Computed values

formula; symmetry; case; method; average volume per atom [A^3/atom]
Al5PtZn; P4/mmm; -; MACE-MPA-0 (machine-learned potential); 17.0
BaN2Ti; P4/nmm; -; LDA; 15.3
Ba2N2Br; C2/c; -; HSE; 25.1
Mg3S3Se2Zn2; R3m; -1.5% uniaxial strain along [1-100]; r²SCAN; 22.6
BrF2Rb; R-3m; -; PET-MAD-S 1.6 (machine-learned potential); 27.0
CN4Nb3V2; P3m1; -; PET-OMat-S (machine-learned potential); 10.3
La2YF3At6; Cm; -; rVV10; 32.2
Cd2ZnS2Te; Imm2; -; Stillinger-Weber (force field); 25.9
CoNiSi2Zr; I-4m2; +1% uniaxial strain along [001]; OFR2; 13.4
Cu3InY2; Cm; -; GGA-PBEsol; 18.9
Ba2CaSe6Ta; C2/m; -; HSE; 29.1
Bi2GaIn; R3m; -; SevenNet-l3i5 (machine-learned potential); 36.6
NaLiZnTe2; P3m1; -; SevenNet-l3i5 (machine-learned potential); 27.1
CoNbSi; P4/nmm; -; TPSS; 13.3
Al3NiRh2; P4/mmm; -; r²SCAN; 12.7
BiNaO6Ti2; Imm2; -; r²SCAN+D3(BJ)-ATM; 11.4